Simulation summary

Crystal, Space group, Case, Functional, Remark, Result, measured
(0001)-oriented β-Si3N4 surface, -, 7.3 Å slab, r²SCAN+D4, -, conduction band minimum below the vacuum level 3.64 eV, Si3N4 (amorphous): electron affinity = 2.1 eV
(001)-oriented epsilon-Bi2O3 surface, -, 5.6 Å slab, DFT (PBE), doubtful: it includes the strain energy of another functional's geometry, surface energy γ 0.74 J m⁻², -
NbWS4, "P-6m2, hexagonal", "point defect P_S (next to 3 W), 1 out of 16", DFT (PBE), doubtful, electronic density of states near the Fermi level (within about 0.4 eV) 0.463 states/eV per atom, -
CoNiGeSi, P21/m, "(010) surface, 6.5 Å film", RPBE, -, electronic density of states near the Fermi level (within about 0.2 eV) 0.656 states/eV per atom, -
Cu2ZnZrS4, "I-42m, tetragonal", -, DFT (PBEsol), -, unit cell dimension a 5.438 Å; unit-cell edge length c 10.50 Å; volumetric mass density 4.407 g/cm³; nearest-neighbor distance averaged over all atoms 2.308 Å; average distance from Zr to its 4 nearest neighbors 2.423 Å, -
(10-10)-oriented Sc2InN3 surface, "P-3m1, trigonal", 8.4 Å slab, HSE06 hybrid DFT, -, "theoretical direct gap E_g,dir 0.840 eV", -
TaMoSSe3, "P3m1, trigonal", "neutral point defect Se_S, 24-atom supercell", PBE+D3(BJ), -, "avg. 1NN radial relaxation around the defect (+ outward, − inward) 0.029 Å; maximum atomic displacement in the host lattice 0.029 Å", -
IrNiGe2, Pmn21, "(100) surface, 7.3 Å film", DFT (PBEsol), -, work function 4.74 eV, -
InGa2Al3As6, "Cm, monoclinic", -, HSE06@PBE, -, "theoretical direct gap E_g,dir 1.561 eV", -
(11-20)-oriented α-NaAlO2 surface, -, 4.3 Å slab, DFT (PBEsol), -, E_vac − E_VBM 4.72 eV, -
(110)-oriented NbW4 surface, "I4/mmm, tetragonal", 6.7 Å slab, r2SCAN meta-GGA, -, electronic density of states near the Fermi level (within about 0.2 eV) 0.917 states/eV per atom, -
Ag, -, "point defect Cd_Ag, 1 out of 27", PET-OMAD-S (machine-learned potential), -, energy of substitution -0.23 eV, -
Li15ZnSi8, "R3m, rhombohedral", -, DFT-LDA, -, electronic density of states near the Fermi level (within about 0.4 eV) 0.195 states/eV per atom, -
(110)-oriented B2 NiAl surface, -, 8.2 Å slab, optB88-vdW, -, surface energy γ 1.65 J m⁻², -
alpha-Ti, "P63/mmc, hexagonal", -, DFT (PBE), -, electronic density of states near the Fermi level (within about 0.4 eV) 1.255 states/eV per atom, -
HfZrTi2O8, "Pm, monoclinic", "point defect N_O (site 1 of 8), 12.5% N doping", DFT-LDA, -, total spin magnetic moment of the cell 1 μB; maximum site-projected spin moment 0.482 μB, -
(010)-oriented Sn5Sb surface, "Cm, monoclinic", 9.1 Å slab, MACE-MPA-0 (machine-learned potential), -, surface energy γ 0.35 J m⁻², -
WMoGe2Si2, P4mm, "(110) surface, 9.3 Å film", DFT (PBEsol), doubtful: it includes the strain energy of another functional's geometry, surface energy γ 2.26 J m⁻², -
As2S3, -, "neutral point defect V_As (site 3 of 4) in a sheet, 20-atom supercell", DFT (PBE), doubtful, work function 4.76 eV, -
(10-11)-oriented PtTe surface, "R-3m, rhombohedral", 10.1 Å slab, DFT (PBE), -, electronic density of states near the Fermi level (within about 0.2 eV) 0.576 states/eV per atom, -
(010)-oriented C54 TiSi2 surface, -, 8.2 Å slab, DFT (PBEsol), -, electronic density of states near the Fermi level (within about 0.2 eV) 0.544 states/eV per atom, -
Cu, -, "point defect Hf_Cu, 1 out of 27", r2SCAN meta-GGA, -, unit cell dimension a 3.621 Å; ⟨d⟩ from the doped site to its 12 NNs 2.612 Å; volumetric strain based on volume per atom 3.609 %, -
(11-20)-oriented RhCo surface, "P-6m2, hexagonal", 5.2 Å slab, DFT (PBEsol), -, electronic density of states near the Fermi level (within about 0.2 eV) 1.452 states/eV per atom; spin polarization ratio near the Fermi energy -35.42 %; maximum site-projected spin moment 2.012 μB, -
(010)-oriented In2GaAsSb2 surface, "Imm2, orthorhombic", 20.2 Å slab, SCAN, doubtful: it includes the strain energy of another functional's geometry, surface energy γ 0.49 J m⁻², -